First-principles data

RuAl(110)/cubic ZnS(110) interface; r2SCAN+rVV10 (remark: this method failed a lab check: work of separation); work of separation 2.02 J m-2